Simulation summary

Q: What does detailed balance with unit sticking on optB88-vdW//rev-vdW-DF2 give for Ru(CH2CHCH2)2(cod) adsorbed on Ru(0001) (cod: 1,5-cyclooctadiene) (remark: the same calculation in rev-vdW-DF2 missed its lab check on binding energies)?
A: The desorption rate constant at 200 °C, log10(k/s⁻¹) is 1.6, the desorption rate constant at 300 °C, log10(k/s⁻¹) is 4.3 and the desorption rate constant at 400 °C, log10(k/s⁻¹) is 6.2.

Task: estimate the PBE0-D3(BJ)//ωB97X-D3(BJ) result for the gas-phase dissociation Ir(iPr-amd)(CO)2 → Ir(CO)2 + iPr-amd (iPr-amd: N,N'-diisopropylacetamidinato) (remark: not checked against measurements).
Answer: BDE(0 K) 4.50 eV

Task: estimate the r2SCAN ΔSCF result for an N atom (bonded to 1 C at 1.37 Å, 2 Ti at 2.00 to 2.14 Å and 1 Hf at 2.44 Å; bonded to the added C; 1.2 Å outside the electrode's outer plane) at C on O's site (in the electrode's outer plane) in a stack of amorphous HfO2 between TiN(001) electrodes with 5.2 more O per nm² (remark: atoms' shifts narrowly missed their lab check; one small model of the interface; the stack has a lower, rebuilt form; includes a wider rearrangement of the stack; atoms move off their sites).
Answer: Fermi-level-referenced N 1s binding energy (calibrated with one measured line) 396.86 eV and N 1s binding energy shift with respect to the average peak position within the electrode without the defect -0.42 eV

Q: What does HSE06-D3(BJ)//r2SCAN+rVV10 give for the reaction [C4H6O2]H* + RuO4 → [C4H6O2]ORuO2(OH)* at a full inhibitor layer of butanoic acid (bound by nPrCOOH + OH* → C4H7O2* + H2O; 3.4 per nm²) on amorphous SiO2 surface with an OH density of 4.1 nm⁻² (1.45 nm² cell) (remark: not checked against measurements; one patch of a glass that a learned potential made; the slab has a lower form)?
A: The reaction energy from the separated reactants to the adsorbed products is -2.12 eV.

Task: estimate the LDA on rescaled PBEsol geometries result for the step along [010] on the (100) surface of aluminum (Al) [Fm-3m] (unreconstructed, one layer high, from the vicinal (401) surface with terraces 8.0 Å wide) (remark: the same calculation in r2SCAN+rVV10 missed its lab check; not converged with the slab's thickness or the k-mesh).
Answer: E_step per period along the step 231 meV and step energy per unit length 58.0 meV/Å

Task: estimate the DFT-r2SCAN result for Re substituting for Hf (Re_{Hf}) in monoclinic hafnia (net spin 3 μB at charge -2 and 2 μB at charge -3, in a metastable form at charge -3) (remark: one charge is never the lowest (negative U); the spin is unsure; one charge would lose its carrier to a band; from an extrapolated curve; such barriers missed their lab check, and real ones can be far lower).
Answer: Marcus electron-capture barrier, q = -2 0.24 eV

Q: What does RPBE//rev-vdW-DF2 give for SiO adsorbate on the aluminum-terminated (001) face of θ-CuAl2 (remark: the same calculation in rev-vdW-DF2 missed its lab check on binding energies)?
A: The harmonic Gibbs free energy of adsorption at 10 Pa and 200 °C is -0.93 eV, the harmonic Gibbs free energy of adsorption at 10 Pa and 300 °C is -0.68 eV and the harmonic Gibbs free energy of adsorption at 10 Pa and 400 °C is -0.43 eV.

Q: What does transition-state theory on rev-vdW-DF2//r2SCAN+rVV10 (no better than guessing on published processes) give for the initial uptake of methoxo(methyl)bis(methylcyclopentadienyl)hafnium after the inhibitor pyridine (100 Pa; a layer with a one-molecule gap in each cell wherever it stays) on bare Cu(111) as against amorphous SiO2 with 4.1 × 10¹⁴ OH/cm² (precursor at 10 Pa) (remark: this method missed its lab check on sticking probabilities; first steps on ideal surfaces, not a film's selectivity; one patch of a glass that a learned potential made; the limits are for a further step that takes 1 s or no time; the reference surface relaxed to a lower form; the slab has a lower form; this approach missed its lab check on selectivity; uptake on Cu(111) may be too low)?
A: The lower bound on log10(r_uptake on Cu(111) / r_uptake on SiO2) at 150 °C is -11.7, the lower bound on log10(r_uptake on Cu(111) / r_uptake on SiO2) at 250 °C is -10.0, the lower bound on log10(r_uptake on Cu(111) / r_uptake on SiO2) at 350 °C is -8.3, the upper limit of log10 of the uptake rate on Cu(111) over that on SiO2 at 150 °C is -3.4, the upper limit of log10 of the uptake rate on Cu(111) over that on SiO2 at 250 °C is -3.3 and the upper limit of log10 of the uptake rate on Cu(111) over that on SiO2 at 350 °C is -2.7.

Q: What does r2SCAN ΔSCF on r2SCAN+rVV10 geometries give for a Zr atom (bonded to 3 N and 5 C, and to N of the surface) of intact adsorbed ZrCp(NMe2)3 on amorphous Si3N4 (NH2: 4.3 nm⁻², NH: 4.3 nm⁻²) (coverage 0.86 per nm²) (remark: its lab check passed, but had no case like this; one small patch, and a learned potential made the glass; the surface is metastable, as it has a lower form; partly dissociated, with a bond stretched by over 18%; its calibration, in a metal, may not carry over; a bond of the surface opens; less sure for a transition metal in a compound)?
A: The Zr 3d5/2 core-level binding energy (CLBE, from the surface's pre-adsorption vacuum level, aligned to one measured peak) is 185.54 eV.

Task: estimate the RPBE//r2SCAN+rVV10 result for the reaction Zr(NMe2)4 → C8H23N4Zr* + H* (by C-H scission; Zr(NMe2)4 = tetrakis(dimethylamido)zirconium) on bare Mo(110) (1.12 nm² cell) (remark: r2SCAN+rVV10 missed its lab check on barriers; crowded by its periodic images).
Answer: activation barrier from the adsorbed state 0.48 eV and transition-state level, with the zero of energy at the separated reactants 0.28 eV

Q: What does r2SCAN+rVV10 give for the reaction Si2H6(g) → SiH3* + SiH3* (dissociative adsorption) at two neighbouring rebonded atoms at a step's foot (bare Si and bare Si) on Si(001)-(2×1) with SB steps having rebonded edges and H passivation away from the reaction site (4.73 nm² cell) (remark: this method missed its lab check on barriers)?
A: The activation energy from the adsorbed state is 0.27 eV, the ΔE‡ measured from the infinitely separated reactants is -0.12 eV, the ΔE‡_rev is 2.62 eV and the overall activation energy, largest rise from any state to a later one is 0.27 eV.

Task: estimate the r2SCAN with HSE06 band edges result for P at an interstitial site (P_{i}) in α-gallium(III) oxide (in the growth that favours it most, with chemical potentials relative to the elements of -0.71 eV for P) (remark: a lower state may be missing; an unsure finite-size correction; not checked against measurements).
Answer: E_form at the VBM (q = +5) -9.79 eV, E_form at the VBM (q = +4) -7.43 eV, E_form at the VBM (q = +3) -5.41 eV and ΔHf (EF = E_VBM + Eg/2) 1.55 eV